CdPo (cadmium polonide) (space group F-43m, No. 216), (110)-oriented surface, 14.2 Å film by HSE06 (remark: doubtful: it includes the strain energy of another functional's geometry) -> surface energy per unit area 0.16 J/m2
(010) Li2CaBr4 surface (space group C2/m, No. 12), 8.5 Å film by GGA-PBEsol -> surface energy per unit area 0.27 J/m2
Ti2Ta4Nb (space group P-1), (010) surface, 6.1 Å film by HSE12s (remark: doubtful: it includes the strain energy of another functional's geometry) -> surface energy per unit area 2.65 J/m2
(110) Sr5AgZn4 surface (space group P4/mmm, No. 123), 8.1 Å film by HSE06 (remark: doubtful: it includes the strain energy of another functional's geometry) -> surface energy per unit area 0.54 J/m2
(001) La2WN4 surface (space group Fddd, No. 70), 16.4 Å film by r2SCAN+SOC (remark: doubtful: it includes the strain energy of another functional's geometry) -> surface energy per unit area 1.03 J/m2
La3Ni2Ge2 (space group Immm), (010) surface, 8.6 Å film by r2SCAN+rVV10 -> surface energy per unit area 1.30 J/m2
(11-20) Pt2NiCuAl6 surface (space group P3m1, No. 156), 6.2 Å film by GGA-PBEsol -> surface energy per unit area 1.58 J/m2
(100) Fe2PdNi surface (space group I4/mmm, No. 139), 3.6 Å film by rMS-RPBEl (remark: doubtful: it includes the strain energy of another functional's geometry) -> surface energy per unit area 1.99 J/m2
Ba3Ag2Sn2 (space group C2/m), (001) surface, 7.8 Å film by PET-OMat-S (machine-learned potential) -> surface energy per unit area 0.51 J/m2
Sr2CaBN3 (space group P4/mmm), (110) surface, 7.8 Å film by GGA-PBEsol -> surface energy per unit area 0.54 J/m2
(100) Ti4CoCu3 surface (space group I4mm, No. 107), 10.7 Å film by LDA (remark: doubtful: it includes the strain energy of another functional's geometry) -> surface energy per unit area 2.05 J/m2
(100) BaAgVTe3 surface (space group P21/m, No. 11), 7.8 Å film by PET-OMat-S (machine-learned potential) -> surface energy per unit area 0.38 J/m2
(100) AcHO2 surface (space group P21, No. 4), 8.5 Å film by optB86b-vdW (remark: doubtful: it includes the strain energy of another functional's geometry) -> surface energy per unit area 0.67 J/m2
(10-10) CaTaN2 surface (space group R-3m, No. 166), 5.4 Å film by HSE03+SOC (remark: doubtful: it includes the strain energy of another functional's geometry) -> surface energy per unit area 1.92 J/m2
(110) ordered InSe0.5S0.5 surface (space group Pmn21, No. 31), 3.8 Å film by r2SCAN+D4 -> surface energy per unit area 0.29 J/m2
(11-20) MgZn2O3 surface (space group P-3m1, No. 164), 4.5 Å film by GGA-PBEsol -> surface energy per unit area 1.95 J/m2
(11-20) Zr2Nb2C3 surface (space group R-3m, No. 166), 8.0 Å film by MACE-MPA-0 (machine-learned potential) -> surface energy per unit area 2.44 J/m2
Fe4Al3 (space group I4/mmm), (101) surface, 8.7 Å film by MACE-MPA-0 (machine-learned potential) -> surface energy per unit area 2.04 J/m2
(11-20) Ta2NbWC2 surface (space group P3m1, No. 156), 6.2 Å film by r²SCAN -> surface energy per unit area 3.61 J/m2
(001) VNbO4 surface (space group C2/m, No. 12), 6.2 Å film by HSE06 -> surface energy per unit area 0.72 J/m2
K2CdSnS4 (space group I-42m), (001) surface, 13.4 Å film by PET-OMat-S (machine-learned potential) -> surface energy per unit area 0.64 J/m2
(11-20) CoPdNi2 surface (space group P-6m2, No. 187), 6.4 Å film by SevenNet-0 (machine-learned potential) -> surface energy per unit area 1.72 J/m2
(100) HfNb2Mo8 surface (space group C2/m, No. 12), 7.8 Å film by MACE-MPA-0 (machine-learned potential) -> surface energy per unit area 2.89 J/m2
Hf5AlPb2 (space group I4/mcm), (101) surface, 4.9 Å film by PET-MAD-S 1.6 (machine-learned potential) -> surface energy per unit area 1.49 J/m2